Simulation summary

As at the Σ9 (114)[1-10] symmetric tilt grain boundary in bcc Mo, substituting on the most compressed Mo site, one solute atom per 0.84 nm² by r²SCAN (remark: this method missed its lab check) → segregation energy from a substitutional site in bulk Mo (negative if bound) -1.60 eV